{"formula": "Fm-3m aluminum (111)/P63/mmc Nb4AlC3 (0001)", "xc": "r2SCAN+rVV10", "W_sep [J m⁻²]": 3.69, "minimum distance across the interface d_min [angstrom]": 2.71, "contact potential difference Φ(Al) − Φ(Nb4AlC3) [eV]": -0.582}
{"formula": "C2/c SnNb2O6(100) on Pnma Ca2SiO4(010)", "xc": "r2SCAN+rVV10 with HSE06 band edges", "VBO (SnNb2O6 relative to Ca2SiO4) [eV]": 2.05, "CBO (SnNb2O6 relative to Ca2SiO4) [eV]": -1.40}
{"formula": "Fm-3m rubidium fluoride (100) deposited on Fm-3m sodium chloride (100), coincidence cell 2", "xc": "r2SCAN+rVV10 with HSE06 band edges", "VBO (RbF relative to NaCl) [eV]": -0.711, "CBO (RbF relative to NaCl) [eV]": 0.346}
{"formula": "Im-3m lithium (100)/I-4 Ti3Ge (110)", "xc": "r2SCAN+rVV10", "W_sep [J m⁻²]": 1.66, "minimum distance across the interface d_min [angstrom]": 2.47, "contact potential difference Φ(Li) − Φ(Ti3Ge) [eV]": -0.723}